| Compound | Space group | Functional | Result |
|---|---|---|---|
| KLi2Ga2Ge2 | R-3m | r²SCAN | number of electrons in occupied 4s states per Ge atom 1.4; mean energy of the filled germanium 4s states measured from the Fermi level -8.35 eV; number of electrons in occupied 4p states per Ge atom 3.2; mean energy of the filled germanium 4p states measured from the Fermi level -2.56 eV |
| La4RhSe2S | P2/m, no. 10 | r2SCAN+rVV10 | unscreened free-electron (Drude) plasma energy 2.54 eV; smallest principal Drude plasma energy ħω_p 1.92 eV; energy of the lowest plasmon mode 11.60 eV; opaque-surface solar absorptance α_sol 62 %; luminous transmittance T_lum for a 10 nm thin film 57 %; spectral extent of optical hyperbolicity 0.00 eV |
| Sc6Ge2TeS3 | C2/m, no. 12 | r²SCAN | unscreened free-electron (Drude) plasma energy 3.38 eV; smallest principal Drude plasma energy ħω_p 2.60 eV; energy of the lowest plasmon mode 17.72 eV; opaque-surface solar absorptance α_sol 57 %; luminous transmittance T_lum for a 10 nm thin film 37 %; spectral extent of optical hyperbolicity 0.06 eV |
| SrBiFeTiO6 | R3, no. 146 | r2SCAN+U | B_0 122 GPa |
| La5As4Te | C2/m, no. 12 | r2SCAN+rVV10 | nearest-neighbour La–As distance 3.02 Å; nearest-neighbour La–Te distance 3.22 Å |
| Tl2Cu2Zr3S8 | C2/m | r²SCAN | E_above_hull 0.0 meV per atom; cohesive energy (E_coh) 4.82 eV atom⁻¹; density ρ 5.21 g/cc; formation energy per atom including spin-orbit coupling -1.289 eV atom⁻¹ |
| KAgUCl6 | P-31c, no. 163 | r2SCAN+U | calculated minimum direct band gap 1.89 eV; calculated E_gap with SO coupling 1.54 eV |
| Sc2C (discandium carbide) | P-3m1, no. 164 | r²SCAN | mean Bader charge on scandium atoms 1.17 e; mean Bader charge on carbon atoms -2.35 e |
| Sc4FeSe | Pnma, no. 62 | r²SCAN | formation energy -0.58 eV atom⁻¹ |
| Pb3MgBr8 | R-3m | r2SCAN+rVV10 | number of electrons in occupied 6s states per Pb atom 2.0; mean energy of the filled lead 6s states measured from the valence band edge -6.38 eV; number of electrons in occupied 6p states per Pb atom 1.4; number of electrons in occupied 4p states per Br atom 5.5; mean energy of the filled bromine 4p states measured from the valence band edge -1.75 eV |
| Sc5Sn3 | P6_3/mcm, no. 193 | r²SCAN | shear modulus 56.1 GPa; Young's modulus 136 GPa; transverse contraction ratio 0.21; density ρ 5.15 g/cc; hydrostatic bulk modulus 76.6 GPa; universal elastic anisotropy index 0.06 |
| RbTlFeCl4 | P-1, no. 2 | r2SCAN+U+rVV10 | effective mass of holes at an angle of 21° to [111] 44 mₑ |